Computed values

CaCdC2O6 [R-3], on the lattice of CaMgC2O6 by GGA-PBEsol => mean nearest-neighbor separation 1.469 Å, mean distance between the cadmium site and the 6 closest atoms 2.216 Å
Al2BAs3 [P3m1, No. 156], +3.6% shear strain between [1-100] and [0001] by GGA-PBEsol => mean nearest-neighbor separation 2.264 Å, shortest Al nearest-neighbour distance 2.385 Å, distance from Al to its farthest first-shell neighbor 2.467 Å
CsCl-type SrCd, +3.38% shear strain between [001] and [110] by GGA-PBEsol => mean nearest-neighbor separation 3.392 Å, shortest Cd nearest-neighbour distance 3.392 Å, distance from Cd to its farthest first-shell neighbor 3.502 Å
osmium(IV) sulfide [Pa-3, No. 205], on the lattice of FeS2 by GGA-PBEsol => mean nearest-neighbor separation 2.136 Å, mean distance between the osmium site and the 6 closest atoms 2.230 Å
ZrHfC2 [P-6m2], on the lattice of ZrWC2 by GGA-PBEsol => mean nearest-neighbor separation 2.235 Å, mean distance between the hafnium site and the 6 closest atoms 2.229 Å
BaSb2O6 [P-31m], on the lattice of SrSb2O6 by GGA-PBEsol => mean nearest-neighbor separation 2.058 Å, mean distance between the barium site and the 6 closest atoms 2.585 Å
O3-NaScO2, +2% biaxial strain in the (0001) plane, other dimensions held by GGA-PBEsol => mean nearest-neighbor separation 2.225 Å, shortest O nearest-neighbour distance 2.146 Å, distance from O to its farthest first-shell neighbor 2.146 Å
NaYSe2 [R-3m, No. 166], on the lattice of NaInSe2 by GGA-PBEsol => mean nearest-neighbor separation 2.847 Å, mean distance between the yttrium site and the 6 closest atoms 2.814 Å
LiI [Cmcm] by r²SCAN (remark: doubtful) => mean nearest-neighbor separation 2.820 Å, unit cell dimension b 14.65 Å, mean distance between the lithium site and the 7 closest atoms 3.153 Å
Ta3Ni [Pm-3m, No. 221], on the lattice of Mo3Ni by GGA-PBEsol => mean nearest-neighbor separation 2.707 Å, mean distance between the tantalum site and the 12 closest atoms 2.707 Å
rock-salt ZrC [Fm-3m], +2.25% biaxial strain in the (001) plane, other dimensions held by GGA-PBEsol => mean nearest-neighbor separation 2.334 Å, shortest C nearest-neighbour distance 2.334 Å, distance from C to its farthest first-shell neighbor 2.387 Å
BeZnS2 [P-4m2, No. 115], -3.6% uniaxial strain along [100], other dimensions held by GGA-PBEsol => mean nearest-neighbor separation 2.139 Å, shortest Zn nearest-neighbour distance 2.271 Å, distance from Zn to its farthest first-shell neighbor 2.277 Å